{"formula": "amorphous InGaZnO4 of low density (5.53 g/cm³)", "case": "Zn atom (bonded to 4 O at 1.93 to 2.11 Å), defect-free, quenched sample 6", "xc": "HSE06 on r2SCAN geometries", "remark": "such values missed their lab check; a learned potential made the glass", "electric quadrupole interaction constant C_Q(⁶⁷Zn) [MHz]": 26.3}